DFT results

crystal & case & method & remark & ¹⁷O C_Q [MHz] \\
\hline
InGaZnO4 (amorphous, low density, 4.75 g/cm³) & O atom (bonded to 1 Ga and 2 Zn at 1.78 to 1.97 Å), defect-free, quenched sample 1 & r²SCAN with semicore states & such values missed their lab check; a learned potential made the glass & 5.51 \\